Computed values

A Cl atom (bonded to Hf; one of 2 alike) of intact adsorbed HfCl4 on hydroxyl-covered monoclinic HfO2(001) with a bridging OH density of 7.6 × 10¹⁴ cm⁻² (areal coverage of 0.95 per square nanometer) was studied in r²SCAN ΔSCF on r²SCAN+rVV10 geometries (remark: not checked against measurements; partly dissociated, with a bond stretched by over 18%), where its Cl 2p3/2 XPS chemical shift referenced to the Cl atom bonded to Hf in the free HfCl4 molecule equals -3.14 eV, its initial-state contribution to the Cl 2p3/2 core-level shift relative to Cl bonded to Hf in gas-phase HfCl4 equals -2.03 eV and its final-state relaxation contribution to the Cl 2p3/2 chemical shift from chlorine bonded to hafnium in the free HfCl4 molecule equals -1.11 eV. Within RPBE ΔSCF on r²SCAN+rVV10 geometries, a Cl atom (bonded to Ti of the surface) of the adsorbed product of the step TiCl4 → TiCl3* + Cl* on clean TiN(100) surface (areal coverage of 0.86 per square nanometer) (remark: not checked against measurements; not fully relaxed in its magnetic state; the product may have lower forms) is found to have a ΔBE(Cl 2p3/2) vs. Cl bonded to Ti in TiCl4(g) (adsorbate-free surface work function Φ added) of -5.27 eV. A Cl atom (in Cl2MoO; bonded to Mo, and to Rh of the surface) of reacted MoOCl4 (split into Cl2MoO (on Rh) and 2 × Cl (on Rh)) on bare Rh(111) surface (areal coverage of 1.01 per square nanometer) was studied in r²SCAN ΔSCF on r²SCAN+rVV10 geometries (remark: not checked against measurements; other products may be lower), where its ΔBE(Cl 2p3/2) vs. Cl bonded to Mo in MoOCl4(g) (adsorbate-free surface work function Φ added) equals -1.92 eV, its Cl 2p3/2 BE shift, initial-state part (adsorbate-free surface WF added, reference: Cl bonded to Mo in gas-phase MoOCl4) equals 0.56 eV and its electronic relaxation part of the work-function-corrected chlorine 2p3/2 XPS shift vs. Cl attached to Mo in MoOCl4 vapour (Φ of the adsorbate-free surface added) equals -2.48 eV. Within HSE06 ΔSCF on r²SCAN+rVV10 geometries, a Cl atom (bonded to Mo) of intact adsorbed MoO2Cl2 on clean In0.5Ga0.5As(110) surface (areal coverage of 0.69 per square nanometer) (remark: not checked against measurements; the alloy is an ordered stand-in; less sure, as electrons probably drifted into a level that the hole pulls down) is found to have a Cl 2p3/2 XPS chemical shift referenced to the Cl atom bonded to Mo in the free MoO2Cl2 molecule of -3.05 eV. A Cl atom (in Cl3Ta; bonded to Ta; accepting an H bond from O; Cl-Ta 2.33 Å; one of 2 alike) of the adsorbed product of the step O-H* + O-TaCl4* → (O)2TaCl3* + HCl (earlier: TaCl5 binds at O-H and loses Cl as HCl) on amorphous SiO2 with 4.1 OH groups/nm² (areal coverage of 0.69 per square nanometer) was studied in HSE06 ΔSCF on r²SCAN+rVV10 geometries (remark: not checked against measurements; one small patch, and a learned potential made the glass; the surface is metastable, as it has a lower form; the product may have lower forms), where its core-level Cl 2p3/2 binding-energy shift relative to Cl bonded to Ta in gaseous TaCl5, a mean over 5 such atoms equals -0.44 eV. Within RPBE ΔSCF on r²SCAN+rVV10 geometries, a Cl atom (bonded to 3 Ir of the surface) of the adsorbed product of the step MoCl4* → MoCl3* + Cl* (earlier: MoCl5 dissociates at its bond to Cl) on bare Ir(111) (coverage 0.98 per nm²) (remark: not checked against measurements; the product may have lower forms) is found to have a ΔBE(Cl 2p3/2) vs. Cl bonded to H in HCl(g) (adsorbate-free surface work function Φ added) of -3.31 eV. A Cl atom (in Cl3Ti; bonded to Ti; accepting 2 H bonds from O) of the adsorbed product of the step O-H* + TiCl4 → O-TiCl3* + HCl on rutile SnO2(110) hydroxylated to 4.7 terminal OH and 4.7 bridging OH per nm² (areal coverage of 0.78 per square nanometer) was studied in HSE06 ΔSCF on r²SCAN+rVV10 geometries (remark: not checked against measurements; the product may have lower forms), where its Cl 2p3/2 XPS chemical shift referenced to the Cl atom bonded to Ti in the free TiCl4 molecule equals -2.26 eV. A Cl atom (bonded to Hf, and to 3 Ta of the surface; one of 2 alike) of intact adsorbed HfCl4 on bare Ta(110) (coverage 0.81 per nm²) was studied in r²SCAN ΔSCF on r²SCAN+rVV10 geometries (remark: not checked against measurements; partly dissociated, with a bond stretched by over 18%), where its ΔBE(Cl 2p3/2) vs. Cl bonded to Hf in HfCl4(g) (adsorbate-free surface work function Φ added) equals -1.30 eV, its Cl 2p3/2 BE shift, initial-state part (adsorbate-free surface WF added, reference: Cl bonded to Hf in gas-phase HfCl4) equals 1.59 eV and its electronic relaxation part of the work-function-corrected chlorine 2p3/2 XPS shift vs. Cl attached to Hf in HfCl4 vapour (Φ of the adsorbate-free surface added) equals -2.89 eV. A Cl atom (bonded to Al of the surface; accepting 2 H bonds from O) of reacted SiH2Cl2 (split into ClH2Si (on O) and Cl (on Al)) on Al2O3(1-102) (α phase, hydroxylated, terminal OH: 4.1 nm⁻², bridging OH: 4.1 nm⁻²) (areal coverage of 0.82 per square nanometer) was studied in r²SCAN ΔSCF on r²SCAN+rVV10 geometries (remark: not checked against measurements; other products may be lower), where its Cl 2p3/2 XPS chemical shift referenced to the Cl atom bonded to Si in the free SiH2Cl2 molecule equals -2.55 eV, its initial-state contribution to the Cl 2p3/2 core-level shift relative to Cl bonded to Si in gas-phase SiH2Cl2 equals -1.30 eV and its final-state relaxation contribution to the Cl 2p3/2 chemical shift from chlorine bonded to silicon in the free SiH2Cl2 molecule equals -1.25 eV. A Cl atom (bonded to Si; accepting an H bond from N; one of 2 alike) of intact adsorbed SiH2Cl2 on AlN(10-10) with coadsorbed NH2 and H, one on each first-layer Al and N atom, respectively (areal coverage of 1.08 per square nanometer) was studied in r²SCAN ΔSCF on r²SCAN+rVV10 geometries (remark: not checked against measurements; partly dissociated, with a bond stretched by over 18%), where its Cl 2p3/2 XPS chemical shift referenced to the Cl atom bonded to Si in the free SiH2Cl2 molecule equals -4.77 eV, its initial-state contribution to the Cl 2p3/2 core-level shift relative to Cl bonded to Si in gas-phase SiH2Cl2 equals -3.08 eV and its final-state relaxation contribution to the Cl 2p3/2 chemical shift from chlorine bonded to silicon in the free SiH2Cl2 molecule equals -1.69 eV. A Cl atom (in Cl3Mo; bonded to Mo, and to Si of the surface; one of 2 alike) of reacted MoCl5 (split into Cl3Mo (on Si) and 2 × Cl (on Si)) on pristine p(2×2)-reconstructed Si(100) with buckled dimers (areal coverage of 0.85 per square nanometer) was studied in HSE06 ΔSCF on r²SCAN+rVV10 geometries (remark: not checked against measurements; other products may be lower), where its Cl 2p3/2 XPS chemical shift referenced to the Cl atom bonded to H in the free HCl molecule equals -3.41 eV. Within r²SCAN ΔSCF on r²SCAN+rVV10 geometries, a Cl atom (bonded to Ta of the surface) of adsorbed atomic Cl on clean, distorted cubic TaN(100) surface (areal coverage of 0.65 per square nanometer) (remark: not checked against measurements; the thin slab distorts; the surface is metastable, as it has a lower form; the slab is probably too thin, so it may be 0.4 eV off) is found to have a ΔBE(Cl 2p3/2) vs. Cl bonded to H in HCl(g) (adsorbate-free surface work function Φ added) of -5.62 eV, a Cl 2p3/2 BE shift, initial-state part (adsorbate-free surface WF added, reference: Cl bonded to H in gas-phase HCl) of -2.00 eV and an electronic relaxation part of the work-function-corrected chlorine 2p3/2 XPS shift vs. Cl attached to H in HCl vapour (Φ of the adsorbate-free surface added) of -3.62 eV. Within HSE06 ΔSCF on r²SCAN+rVV10 geometries, a Cl atom (bonded to Zn of the surface; accepting 2 H bonds from O) of reacted SiMe3Cl (split into C3H10OSi (with OH from the slab, with no bond to the surface) and Cl (on Zn)) on hydroxylated wurtzite ZnO(10-10) with 3.0 terminal OH, 3.0 bridging OH and 3.0 H2O per nm² (areal coverage of 0.75 per square nanometer) (remark: not checked against measurements; other products may be lower) is found to have a shift in chlorine 2p3/2 binding energy from that of chlorine bonded to silicon in trimethylchlorosilane (TMCS) vapor of -1.85 eV. Within r²SCAN ΔSCF on r²SCAN+rVV10 geometries, a Cl atom (in BCl2; bonded to B, and to Co of the surface; one of 2 alike) of the adsorbed product of the step BCl3 → BCl2* + Cl* on bare Co(0001) surface (areal coverage of 1.19 per square nanometer) (remark: not checked against measurements; the product may have lower forms) is found to have a ΔBE(Cl 2p3/2) vs. Cl bonded to B in BCl3(g) (adsorbate-free surface work function Φ added) of -2.75 eV, a Cl 2p3/2 BE shift, initial-state part (adsorbate-free surface WF added, reference: Cl bonded to B in gas-phase BCl3) of 0.36 eV and an electronic relaxation part of the work-function-corrected chlorine 2p3/2 XPS shift vs. Cl attached to B in BCl3 vapour (Φ of the adsorbate-free surface added) of -3.11 eV. Within HSE06 ΔSCF on r²SCAN+rVV10 geometries, a Cl atom (bonded to Cu of the surface) of reacted SiHCl3 (split into Cl2HSi (on Cu and O) and Cl (on Cu)) on bare Cu2O(111) (coverage 0.81 per nm²) (remark: not checked against measurements; another termination may be more stable; the surface is metastable, as it has a lower form; includes a rearrangement of the slab; other products may be lower) is found to have a Cl 2p3/2 XPS chemical shift referenced to the Cl atom bonded to Si in the free SiHCl3 molecule of -3.49 eV. A Cl atom (bonded to Hf, and to Ti of the surface; one of 3 alike) of intact adsorbed HfCl4 on bare TiO2 anatase (101) surface (areal coverage of 0.86 per square nanometer) was studied in PBEsol ΔSCF on r²SCAN+rVV10 geometries (remark: not checked against measurements), where its Cl 2p3/2 XPS chemical shift referenced to the Cl atom bonded to Hf in the free HfCl4 molecule equals -2.28 eV.